At the DFT (r2SCAN) level, a substitutional chromium impurity at the cobalt site in TaCo2 in Fd-3m, #227 (1/16 substitution) (remark: doubtful) shows a net spin moment of the cell of 24.25 μB and a largest spin moment on one atom of 1.568 μB.
According to DFT (r2SCAN), a substitutional cobalt impurity at the vanadium site (site 1 of 3) in pentavanadium octasulfide (V5S8) in C2/m, #12 (1/10 substitution) has a net spin moment of the cell of 16 μB and a largest spin moment on one atom of 1.915 μB.